Q: What does DFT-HSE06 give for Sc3RhAl3Si2 (P-62m)?
A: The calculated energy gap is 0.00 eV.

Q: What does DFT-PBEsol give for CsNaMg2Sb2 (P4mm) (remark: doubtful)?
A: The mean electronic dielectric constant ε∞ is 8.533, the Tr(κL)/3 at 300 K is 1.353 W m-1 K-1, the κ_lat ⊥ c at 300 K is 1.825 W m-1 K-1, the c-axis lattice thermal conductivity at 300 K is 0.409 W m-1 K-1, the isotopically pure lattice thermal conductivity κ_pure at 300 K, averaged over x, y and z is 1.369 W m-1 K-1 and the static refractive index n(0) averaged over directions is 2.921.

Q: What does DFT-r2SCAN give for Nb5Pd (Cmmm) (-2% biaxial strain in the (010) plane)?
A: The calculated energy gap is 0.00 eV.

Task: estimate the PET-MAD-S 1.6+D3(BJ) (machine-learned potential) result for CsSrH2F (P4/mmm).
Answer: GH 18.65 GPa, Young's modulus (Voigt–Reuss–Hill average) 45.35 GPa, elastic stiffness constant C11 53.89 GPa, elastic stiffness constant C12 3.51 GPa, elastic stiffness constant C13 8.89 GPa and elastic stiffness constant C33 101.6 GPa

Task: estimate the PBEsol+DMFT result for Al3W2V (P4/mmm).
Answer: maximum long-time d-shell magnetic moment in the paramagnetic phase 0.696 μB, maximum instantaneous local moment of a d shell 2.026 μB and mass enhancement m*/m 1.281

Q: What does GW (G0W0 from HSE06) give for CsRbAgSb (Ama2) ((001) biaxial strain, ε = +1.5%)?
A: The calculated Eg^dir is 2.145 eV.

Q: What does PET-OMat-S (machine-learned potential) give for Sc3Zn2Ga (P-3m1) ((0001) biaxial strain, ε = +0.8%)?
A: The lowest optical-branch frequency at the BZ center (negative for an imaginary mode) is 100.0 1/cm.

Task: estimate the DFT-PBEsol result for YInAl2N4 (I-4).
Answer: V/N 13.2 A^3/atom

In the lab, In2S3 (β, I41/amd) shows a static permittivity of 13.5 (300 K, n-type).
Q: What does DFT-PBEsol give for In2S3 (C2/m) ((001) biaxial strain, ε = +1%) (remark: doubtful)?
A: The total (electronic + ionic) dielectric constant is 29.3.

Task: estimate the DFT-HSE06 result for AuCuZn2 (Pmmn).
Answer: E_f -0.20 eV atom⁻¹

Q: What does HLE17 give for LuZn2SbSO5 (P1) (remark: doubtful)?
A: The harmonic average of the effective mass of holes over crystal directions is 1.347 m_0.

Task: estimate the DFT-HSE06 result for Lu3CuAg2O6 (C2/m).
Answer: ρ 8.062 g cm⁻³, average nearest-neighbor distance ⟨dNN⟩ 2.040 Å, lattice parameter along the a axis 5.957 Å, b 10.29 Å, unit cell dimension c 6.359 Å and interaxial angle β in the conventional cell 108.0 °

Q: What does optB88-vdW give for B2 RuAl (Pm-3m) (+4.5% [001]/[110] shear strain) (remark: without LO-TO splitting)?
A: The highest Γ-point phonon frequency is 327 1/cm.

Q: What does optB88-vdW give for Mg4Pt3AuAlGa (P1) (remark: doubtful: it includes the strain energy of another functional's geometry)?
A: The E_f is -0.77 eV atom⁻¹.

Q: What does DFT-r2SCAN give for La3AuGa2 (P4/mmm) ((001) biaxial strain, ε = -1.5%)?
A: The lowest optical-branch frequency at the BZ center (negative for an imaginary mode) is 46.92 1/cm.

Q: What does PET-OMAD-S+D3(BJ) (machine-learned potential) give for tetragonal CHN (I4mm) (at a pressure of 3 GPa) (remark: without LO-TO splitting)?
A: The highest Γ-point phonon frequency is 3017 1/cm.

Task: estimate the DFT-r2SCAN result for Al6As5Sb (P3m1) ((0001) biaxial strain, ε = +1.5%).
Answer: lowest optical-branch frequency at the BZ center (negative for an imaginary mode) 43.73 1/cm, Tr(κL)/3 at 300 K 45.29 W m-1 K-1, κ_lat ⊥ c at 300 K 54.76 W m-1 K-1 and isotopically pure lattice thermal conductivity κ_pure at 300 K, averaged over x, y and z 45.72 W m-1 K-1

Task: estimate the DFT-HSE06 result for rocksalt HfC ((111) biaxial strain, ε = +3%).
Answer: lowest optical-branch frequency at the BZ center (negative for an imaginary mode) 348.7 1/cm

Task: estimate the DFT-PBEsol result for TiPdAg2 (Pmmn).
Answer: Debye temperature derived from elastic moduli 303.4 K

Task: estimate the HISS result for HfVSi2O7 (C2).
Answer: V/N 11.6 A^3/atom

Q: What does CHGNet 0.3.0 (machine-learned potential) give for Gd2BiO2 (I4/mmm) ((001) biaxial strain, ε = +2%) (remark: without LO-TO splitting)?
A: The highest Γ-point phonon frequency is 420 1/cm.

Q: What does WC give for MgY3O (Pm-3m)?
A: The N(E) within ~0.2 eV of EF is 0.674 states/eV per atom.

Q: What does DFT-PBEsol give for Cu3Au-type ZrPt3 ((001) biaxial strain, ε = -0.75%) (remark: without LO-TO splitting)?
A: The highest Γ-point phonon frequency is 183 1/cm.

Task: estimate the DFT-HSE06 result for Ta4CN (C2/m) (remark: doubtful: it includes the strain energy of another functional's geometry).
Answer: E_f -0.87 eV atom⁻¹